First-principles data

Q: What does DD-r2SCAN give for a pair made of substitutional Ca on the Al site and substitutional Y on the Al site (Ca_Al–Y_Al) in alpha-Al2O3 (R-3c, no. 167) (most favourable atomic arrangement for each defect charge) (remark: the supercell may bias an open shell's anisotropy; not checked against measurements)?
A: The lowest principal value of the elastic dipole (positive if it expands the crystal) (charge 0) is 28.0 eV, the middle principal value of the elastic dipole (positive if it expands the crystal) (charge 0) is 46.8 eV and the highest principal value of the elastic dipole (positive if it expands the crystal) (charge 0) is 52.3 eV.

Task: estimate the vdW-DF2 result for dicobalt hexacarbonyl tert-butylacetylene adsorbed on bare TiN(111), ending in Ti (coverage 0.68 per nm², intact) (remark: partly dissociated, with a bond stretched by over 18%; at best metastable, as a reacted form is lower in r2SCAN+rVV10).
Answer: shortest bond from adsorbate Co to surface Ti 2.63 Å

Q: What does DD-r2SCAN give for antisite Al on the N sublattice (Al_N) in 2H-AlN (spin magnetic moments of 1 and 0 μB in charge states +3 and +2, respectively, metastable in charge state +2) (remark: one charge is never the lowest (negative U); a lower electronic state was found; such values missed their lab check)?
A: The emission width at 0 K (electron capture at charge +3) is 0.53 eV and the emission width at 0 K (hole capture at charge +2) is 0.53 eV.

Task: estimate the r2SCAN result for substitutional Tc on the Ge site (Tc_Ge) in rutile GeO2 (spin magnetic moments of 3 and 2 μB in charge states 0 and -1, respectively) (remark: one charge would lose its carrier to a band; such values missed their lab check).
Answer: emission width at 0 K (hole capture at charge -1) 0.53 eV

Task: estimate the RPBE on r2SCAN geometries result for the Te knock-on in Sb2Te3 (tetradymite, CN = 3 (Sb), 140-atom cell, T = 0 K, r2SCAN+rVV10 cell parameters, knock-on direction ≈3° off [000-1] and 121° off the line to a bonded neighbour, straight path missing the Sb atom 4.8 Å ahead by 2.2 Å, E_PKA = 10.9 eV, single trajectory) (remark: not checked against measurements).
Answer: energy stored in the relaxed damage 2.55 eV

Task: estimate the optB88-vdW//rev-vdW-DF2 result for C2H2* dissociation to 2 CH* on CoAl(110) (mixed Al/Co termination) with an AlCl coverage of 4.4 nm⁻² (supercell area of 0.91 nm²) (remark: not checked against measurements).
Answer: reaction energy (each species adsorbed separately) 0.45 eV

Q: What does HSE06-D3(BJ) give for the band of the bend of OH bonded to Si (mixed with the Si-O stretch of OH bonded to Si; motion of the slab's own bonds; 2 modes per cell) at the reacting site before the step O-H* + SiMe3(NMe2) → O-SiMe3* + HNMe2 on α-cristobalite SiO2(101) with 4.9 single silanols per nm² (1.6 nm² cell) (remark: not checked against measurements)?
A: The infrared intensity (per cell, field normal to the surface) is 1.4 km/mol.

Task: estimate the HSE06 on r2SCAN geometries result for MgZnO2 (Pmc21) with F on 6.25% of the O sites (2.6×10²¹ cm⁻³) (ordered alloy, periodic array of neutral dopants, site beside 2 Mg and 2 Zn, at the undoped r2SCAN lattice, site symmetry m, no spin-orbit coupling) (remark: this method missed its lab check; another form is close in energy, and other methods may prefer it).
Answer: Fermi level above the valence band edge 5.146 eV, rise of the absorption edge 1.330 eV, optical effective mass of the electrons 0.554 m_e and unscreened plasma energy 2.57 eV

Task: estimate the r2SCAN result for a regular Si-Si bond near the interface of SiO2 on relaxed Si0.5Ge0.5(001) (0.7 Å into the Si0.5Ge0.5 from interface 2, total charge 0, reaction: Si-Si + HF → Si-F + H-Si) (remark: one path at one site in one model; not checked against measurements).
Answer: forward barrier 1.50 eV, reverse barrier 1.72 eV and reaction energy (final less initial state) -0.22 eV

Q: What does r2SCAN+rVV10 give for the etch step (*Ge)(*GeH)2Ge• + SF4(g) → (*Ge)(*GeH)2GeF + SF3(g) (the dangling bond taking F from SF4) on H/Ge(110) at a coverage of one H on every top-layer Ge atom (cell area 1.36 nm²) (remark: this method missed its lab check on barriers; semilocal DFT tends to lower or remove radicals' barriers)?
A: The activation barrier (from the adsorbed state) is 0.42 eV, the transition-state energy (relative to the separated reactants) is -0.02 eV, the reverse barrier (from the adsorbed products) is 1.10 eV and the overall barrier (largest rise from any state to a later one, desorption included) is 0.42 eV.

Task: estimate the r2SCAN result for the Al_Mo + B_i defect complex in Mo (Im-3m, no. 229) (periodic simulation cell of 108 sites) (remark: not checked against measurements; too high if a lone guest has a lower form; the interaction reaches far, so further shells and periodic images may matter).
Answer: binding energy (of the most stable configuration found, positive if they attract) 0.364 eV

Q: What does HSE06 give for defect complex of an oxygen vacancy and an added sulfur atom near the a-La2O3/a-SiO2 heterointerface (at a depth of 1.8 Å in amorphous La2O3 from interface 1) (remark: one site in one model; the defect moves or rebonds away from this site; its depth differs with its charge)?
A: The net spin moment (charge state +4) is 0.00 μB, the length of the S atom's shortest bond, to O (charge state +4) is 1.590 Å and the intrinsic atomic orbital (IAO) charge of the S atom (charge state +4) is 0.80 e.

Task: estimate the ωB97M-V//ωB97X-D3(BJ) result for gaseous SbH(NEtMe)2 (name: bis(ethylmethylamido)hydridoantimony) (remark: the ion is at best metastable).
Answer: Sb 5p share of the extra electron's orbital in the relaxed anion 64 %, N 2p share of the extra electron's orbital in the relaxed anion 25 %, H 1s share of the extra electron's orbital in the relaxed anion 5 % and root-mean-square radius of the extra electron's orbital in the relaxed anion 2.3 Å

Q: What does B3LYP-D4/C-PCM with no outer waters give for [Mn(C2H4NO2)(OH)(H2O)3] in water (distorted octahedral, sextet, ligand bound by 1 amine N and 1 carboxyl O; ligand, in any protonation state: glycinate)?
A: The O-H bond length of the most positive H is 0.971 Å, the zero-point energy is 398.4 kJ/mol and the coordination number of Mn is 6.

Q: What does r2SCAN on HSE06 geometries give for a pair made of substitutional C on the O site and substitutional La on the Zr site (C_O–La_Zr) in m-ZrO2 (charge 0, spin 1/2, on the O site with 4 Zr at a mean 2.21 Å, about C1 symmetry, nucleus: O with 4 Zr at 2.20 to 2.24 Å, 2.72 Å from the atom with the most spin)?
A: The quadrupole coupling eQVzz/h of ¹⁷O is 0.67 MHz and the net spin on the atom (in its Voronoi cell) is 0.013 electrons.

Q: What does LDA + Kubo-Greenwood on PBEsol geometries give for randomly placed Mg atoms on Rh sites in Rh (Fm-3m) (2.9 per 100 lattice sites, atoms at rest, averaged over directions)?
A: The residual resistivity is 9.4 μΩ cm and the residual resistivity per defect concentration is 3.3 μΩ cm per % of sites.

Task: estimate the r2SCAN-D4/SMD//B3LYP-D4 result for aqueous-phase hydrolytic cleavage of the Si–H bond of Si(OH)3-H with H3O⁺ as the acid (microsolvated by 3 extra waters, 1 mol/L etchant, associative route) (remark: this method missed its lab check; a structure keeps a stray imaginary mode; probably too high, as the hydronium must stay beside the bond).
Answer: Gibbs energy of the product complex relative to the separated reactants (25 °C) -49.3 kJ/mol

Task: estimate the ωB97M-V//ωB97X-D3(BJ) result for the insertion SiCl(CH3)3(g) + SiF2(g) → CH3Si(CH3)2SiClF2(g) (remark: this method missed its lab check on activation energies).
Answer: activation enthalpy at 298 K (from separated reactants, singlet path) 71.5 kJ/mol

Task: estimate the harmonic transition-state theory on r2SCAN+rVV10//rev-vdW-DF2 result for the reaction Al(N(CH3)2)* + H* → Al* + HN(CH3)2* on Al-terminated D023-ZrAl3(110) (remark: the same calculation in rev-vdW-DF2 missed its lab check on barriers; the saddle is only one stage's, and another may be higher; DFT didn't follow the whole path).
Answer: log10 of the forward rate constant in s⁻¹ (200 °C, per site at unit coverages) -4.1, log10 of the forward rate constant in s⁻¹ (300 °C, per site at unit coverages) -0.8, log10 of the forward rate constant in s⁻¹ (400 °C, per site at unit coverages) 1.5 and log10 of the backward rate constant in s⁻¹ (300 °C, per site at unit coverages) 0.2

Task: estimate the HSE06 result for substitutional C on the Zn site (C_Zn) in zinc blende ZnS (F-43m, no. 216).
Answer: distance from the C atom to its nearest neighbour, S (charge -1) 1.73 Å, displacement of the C atom from the lattice site (charge -1) 1.67 Å, distance from the C atom to its nearest neighbour, S (charge -2) 1.79 Å and displacement of the C atom from the lattice site (charge -2) 1.68 Å

Task: estimate the r2SCAN-D4//ωB97X-D3(BJ) result for gaseous RhCl5 (remark: the singlet is spin-contaminated, so the true gap may be twice this).
Answer: energy of the singlet relative to the triplet 4.2 kJ/mol

Task: estimate the transition-state theory with Eckart tunneling on ωB97M-V//ωB97X-D3(BJ) result for the gas-phase reaction MoCp2 + Si(OH)(OSiH3)3 → MoH(OSi(OSiH3)3)Cp2 (second reactant: a molecular model of a lone silanol; surface modeled: silica) (remark: not checked against measurements; needs a change of spin, so may be far slower; another path, which needs no crossing of spins, may set the rate).
Answer: log10 of the reaction probability per collision (100 °C, singlet path, high-pressure limit) -11.5, log10 of the reaction probability per collision (200 °C, singlet path, high-pressure limit) -10.8, log10 of the reaction probability per collision (300 °C, singlet path, high-pressure limit) -10.3 and log10 of the reaction probability per collision (400 °C, singlet path, high-pressure limit) -9.9

Q: What does r2SCAN give for W substituted at Al sites of the NiAl/bcc Ta (110)/(110) coincidence interface (substitution at the Al site under greatest compression, one solute per 0.70 nm², 2:3 surface-cell ratio, relative rotation 0°, Ta under 0.1% and 0.1% strain) (remark: not checked against measurements; an idealized interface, with no sites tried inside the Ta)?
A: The segregation energy from a substitutional site in bulk NiAl (negative if bound) is -0.09 eV.

Q: What does HSE06 give for a pair made of substitutional Be on the Si site and an interstitial F atom (Be_Si–F_i) in 4H-SiC (P63mc, no. 186) (4H polytype, charge 0, spin 1/2, on the hexagonal site of Si, about Cs symmetry, nucleus: Si with 4 C at 1.84 to 1.89 Å, 1.84 Å from the atom with the most spin)?
A: The net spin on the atom (in its Voronoi cell) is 0.010 electrons, the net s spin on the atom (in its PAW sphere) is -0.003 electrons, the net p spin on the atom (in its PAW sphere) is -0.007 electrons and the net d spin on the atom (in its PAW sphere) is 0.013 electrons.